Simulation summary

- the product complex of the gas-phase ligand exchange Ni(CH2CHCH2)Cp + SiCl4 → NiCpCl + SiCl3CH2CHCH2, singlet: ωB97X-D3(BJ) entropy at 298 K and 1 bar relative to the separated reactants -169.8 J/(mol K), total Hirshfeld charge on the first reactant's atoms 0.25 e
- product adduct in the gas-phase ligand-exchange reaction of InHF2 with SiH4 to give InH2F and SiH3F, S = 0: ωB97X-D3(BJ) entropy at 298 K and 1 bar relative to the separated reactants -131.1 J/(mol K), F-Si distance (additional bond between the two reactants) 2.56 Å, F-Si Mayer bond order (additional bond between the two reactants) 0.13, total Hirshfeld charge on the first reactant's atoms -0.07 e